When a Ru interstitial in diamond cubic silicon (charge 0, spin 1, about Td symmetry, nucleus: Si with 4 Si at 2.36 Å, 6.08 Å from the atom with the most spin, mean of 24 alike) is calculated with DD-PBE0 on HSE06 geometries, the Voronoi atomic spin population ρ is 0.004 electrons.